First-principles data

Within RPBE//r2SCAN+rVV10, the reaction O-H* + O-Sn(OMe)3* → (O)2Sn(OMe)2* + MeOH (later ligand exchange; following O-H* + Sn(OMe)4 → O-Sn(OMe)3* + MeOH; the grafted Sn is bonded to one O and one OH of the surface) on amorphous SiO2 with 4.1 OH per nm² (1.45 nm² cell) (remark: r2SCAN+rVV10 missed its lab check on barriers; one patch of a glass that a learned potential made) is found to have an E_a of 0.60 eV, a reverse activation energy relative to the adsorbed products of 0.51 eV and an effective barrier with desorption included (largest climb from any state to a later one along the reaction path) of 0.60 eV.
The etch step (*N)2(*NH)Si(CF3) + HCl(g) → (*N)2(*NH)SiCl + CHF3(g) (HCl replacing CF3) on (0001) surface of β-Si₃N₄ terminated by NH₂ (6.0 nm⁻²) and NH (6.0 nm⁻²) (simulation cell of 1.50 nm²) was studied in HSE06-D3(BJ)//r2SCAN+rVV10 with a ωB97M-V cluster correction (remark: r2SCAN+rVV10 missed its lab check on barriers; a higher saddle may lie on the way; a proton is already shared or passed in the adsorbed state), where its activation energy from the adsorbed state equals 3.24 eV.
The reaction WF6 → WF5* + F* (dissociative adsorption) on bare InAs(110) surface (A = 1.57 nm² per surface cell) was studied in rev-vdW-DF2//r2SCAN+rVV10 (remark: r2SCAN+rVV10 missed its lab check on barriers), where its activation energy from the adsorbed state equals 0.91 eV, its transition state energy with respect to the isolated reactants equals 0.51 eV, its reverse activation barrier E_a(rev) equals 0.54 eV and its overall energy barrier (largest rise from any state to a later one) equals 0.91 eV.
The reaction GeCl2(g) + H* → GeHCl2* (insertion in a surface bond) at a surface Ge atom on H-covered Ge(111) (1.25 nm² cell) was studied in HSE06-D3(BJ)//r2SCAN+rVV10 with a CCSD(T) cluster correction (remark: not checked against measurements), where its activation energy from the adsorbed state equals 1.09 eV, its transition state energy with respect to the isolated reactants equals 0.60 eV, its reverse activation barrier E_a(rev) equals 1.81 eV and its overall energy barrier (largest rise from any state to a later one) equals 1.09 eV.
Within RPBE//r2SCAN+rVV10, the etch step CH3F(g) → CH3 (on 1 O) + F (on 1 Al) (CH3F breaking its C-F bond) on clean alpha-Al₂O₃ (11̄02) (simulation cell of 1.22 nm²) (remark: not checked against measurements) is found to have an activation energy from the adsorbed state of 1.66 eV, a barrier height relative to the separated reactants of 1.49 eV and a backward barrier of 2.44 eV.
The etch step (*Si)2SiF2 + Br2(g) → (*Si)SiBrF2 + *SiBr (Br2 breaking the Si-Si back bond; once the site has reacted with 1 F2) on Si(111):F (1 F per top Si) (simulation cell of 1.15 nm²) was studied in r2SCAN+rVV10 (remark: this method missed its lab check on barriers; a lower path may exist; an adsorbed atom starts beneath the surface), where its activation energy from the adsorbed state equals 0.64 eV, its barrier height relative to the separated reactants equals 0.42 eV and its overall energy barrier (largest rise from any state to a later one) equals 0.64 eV.
The reaction H(g) + H* → H2(g) (abstraction by a radical) at a surface N atom on H-covered InN(000-1) (H on three top atoms in four, 1.30 nm² cell) was studied in RPBE//r2SCAN+rVV10 (remark: r2SCAN+rVV10 missed its lab check on barriers; a lower path may exist), where its activation energy from the adsorbed state equals 0.18 eV, its transition state energy with respect to the isolated reactants equals 0.23 eV, its reverse activation energy from the adsorbed products equals 0.25 eV and its overall reaction barrier, maximum energy rise from any state to a subsequent state, including product desorption equals 0.23 eV.
The etch step CH3F(g) → CH3 (on 1 Sb) + F (on 1 Ga) (CH3F breaking its C-F bond) on bare (110) surface of GaSb (simulation cell of 1.58 nm²) was studied in RPBE//r2SCAN+rVV10 (remark: not checked against measurements), where its activation energy from the adsorbed state equals 0.81 eV, its barrier height relative to the separated reactants equals 0.88 eV, its backward barrier equals 1.71 eV and its overall energy barrier (largest rise from any state to a later one) equals 0.88 eV.
Within rev-vdW-DF2//r2SCAN+rVV10, the ligand transfer Cl* + CF3COOH → CF3COO* + HCl, which hands CF3COO to a top Co atom (originally bonded to 5 Cl) on CoCl2(10-14) (1.49 nm² cell) (remark: r2SCAN+rVV10 missed its lab check on barriers; a lower path may exist) is found to have an activation energy from the adsorbed state of 0.84 eV, a TS energy relative to separated reactants of 0.13 eV, a reverse activation energy from the adsorbed products of 0.07 eV and an overall activation energy with desorption included, taken as the largest climb from any state to a later one of 0.96 eV.
Within ωB97M-V//r2SCAN+rVV10, the ligand transfer F* + SiBr4 → Br* + SiFBr3, which hands Br to a top Hf atom (originally bonded to 6 F) on (100) facet of HfF₄ (surface area of 1.52 nm² per cell) (remark: r2SCAN+rVV10 missed its lab check on barriers) is found to have an activation energy from the adsorbed state of 0.82 eV, a TS energy relative to separated reactants of 0.18 eV and a reverse activation energy from the adsorbed products of 0.98 eV.
The reaction O-H* + SnEt4 → O-SnEt3* + C2H6 (first ligand exchange) on hydroxylated rutile SnO2(110), with 4.7 terminal OH and 4.7 bridging OH per nm² (1.29 nm² cell) was studied in HSE06-D3(BJ)//r2SCAN+rVV10 (remark: r2SCAN+rVV10 missed its lab check on barriers; other bonds change too; sensitive to the slab's thickness), where its activation energy from the adsorbed state equals 1.21 eV, its transition state energy with respect to the isolated reactants equals 0.42 eV, its reverse activation energy from the adsorbed products equals 1.96 eV and its overall reaction barrier, maximum energy rise from any state to a subsequent state, including product desorption equals 1.21 eV.
The reaction AsH3(g) → AsH2* + H* (dissociative adsorption; AsH2 goes to the Al atom and H to the N atom) at two bonded surface atoms (bare Al and bare N) on pristine AlN(112̄0) (in-plane supercell area of 1.07 nm²) was studied in rev-vdW-DF2//r2SCAN+rVV10 (remark: r2SCAN+rVV10 missed its lab check on barriers; a higher saddle may lie on the way), where its activation energy from the adsorbed state equals 0.95 eV, its E_TS relative to the separated reactants equals 0.16 eV and its reverse activation barrier E_a,r equals 1.50 eV.
Within ωB97M-V//r2SCAN+rVV10, the etch step *TiF2 + HF(g) → *TiF2-F + H (on 1 F) (HF splitting its H-F bond; once the site has reacted with 2 HF) on pristine (001) facet of anatase TiO₂ (surface area of 1.28 nm² per cell) (remark: not checked against measurements; a barrierless path may exist; a higher saddle may lie on the way; a lower path may exist; the saddle may be that of another motion; the surface is metastable, as it has a lower form) is found to have an activation energy from the adsorbed state of 1.44 eV and a TS energy relative to separated reactants of 0.69 eV.
The etch step (*N)(*O)2Si(OH) + H2O(g) → (*N)(*O)Si(OH)2 + *OH (H2O breaking the Si-O back bond) on a-Si₂N₂O (1.7 NH₂ nm⁻², 3.4 OH nm⁻², 3.4 NH nm⁻²) (reaction site: Si, initial bonds to O: 1.62, 1.63 and 1.63 Å, to N: 1.71 Å, bond broken: 1.63 Å, cell area: 1.18 nm²) was studied in rev-vdW-DF2//r2SCAN+rVV10 (remark: r2SCAN+rVV10 missed its lab check on barriers; a higher saddle may lie on the way; its edge-sharing tetrahedra may be unusually reactive; one patch of a glass that a learned potential made; one site of one small amorphous model; the surface is metastable, as it has a lower form), where its activation energy from the adsorbed state equals 1.64 eV, its barrier height relative to the separated reactants equals 0.70 eV and its backward barrier equals 0.33 eV.
Within rev-vdW-DF2//r2SCAN+rVV10, the reaction O-H* + TiCl4 → O-TiCl3* + HCl (first ligand exchange) on hydroxylated m-ZrO₂(1̄11) with 2.3 terminal OH, 2.3 bridging OH and 2.3 H₂O per nm² (in-plane supercell area of 1.33 nm²) (remark: r2SCAN+rVV10 missed its lab check on barriers; a lower path may exist; other bonds change too) is found to have an activation energy from the adsorbed state of 0.82 eV, an E_TS relative to the separated reactants of -0.94 eV, a backward barrier from an intermediate of 0.86 eV and an effective barrier with desorption included (largest climb from any state to a later one along the reaction path) of 0.82 eV.
Within HSE06-D3(BJ)//r2SCAN+rVV10, the reaction O-H* + O-InMe2* → (O)2InMe* + CH4 (later ligand exchange; following O-H* + InMe3 → O-InMe2* + CH4; the grafted In is bonded to one O and one OH of the surface) on hydroxylated wurtzite ZnO(0001), with 5.6 bridging OH per nm² (1.08 nm² cell) (remark: r2SCAN+rVV10 missed its lab check on barriers; may be largely strain; the polar slab has an unscreened field) is found to have a barrier height with respect to an intermediate of 1.04 eV and an activation energy of the reverse reaction starting from an intermediate of 0.80 eV.